First-principles data

Calculations on HfSi2Ge3 (Cm) with PBE yield a mean distance between the hafnium site and the 4 closest atoms of 2.833 Å.
With PBE, we obtain for Sc2HfSiO7 (Cm) a mean distance between the hafnium site and the 4 closest atoms of 1.971 Å.
With PBEsol, we obtain for HfSiO4 (P21) a mean distance between the hafnium site and the 4 closest atoms of 1.932 Å.
With LDA, we obtain for HfSiGeO6 (P2) a mean distance between the hafnium site and the 4 closest atoms of 1.915 Å.
With PBEsol, we obtain for HfSiC2 (Cm) a mean distance between the hafnium site and the 4 closest atoms of 2.130 Å.
Calculations on GeHf2N4 (Pm) with PBEsol yield a mean distance between the hafnium site and the 4 closest atoms of 2.043 Å.
Calculations on GeHf2O6 (C2) with PBE yield a mean distance between the hafnium site and the 4 closest atoms of 1.955 Å.
With PBEsol, we obtain for HfSi4Ge5 (Cm) a mean distance between the hafnium site and the 4 closest atoms of 2.624 Å.
With r²SCAN+D3(BJ), we obtain for NaHHf2O5 (Cm) a mean distance between the hafnium site and the 4 closest atoms of 2.029 Å.
With PBE, we obtain for GeHf3O8 (C2) a mean distance between the hafnium site and the 4 closest atoms of 1.942 Å.
Calculations on HfSi2O6 (C2) with PBE yield a mean distance between the hafnium site and the 4 closest atoms of 1.944 Å.
With PBE, we obtain for Pb2ZrHfO6 (Cm) a mean distance between the hafnium site and the 4 closest atoms of 2.070 Å.
Calculations on Sc2GeHfO7 (Cm) with r2SCAN yield a mean distance between the hafnium site and the 4 closest atoms of 1.955 Å.
With PBEsol, we obtain for Mg2HfSiO6 (Cc) a mean distance between the hafnium site and the 4 closest atoms of 1.992 Å.
Calculations on HfSi5C6 (Pm) with PBE yield a mean distance between the hafnium site and the 4 closest atoms of 2.108 Å.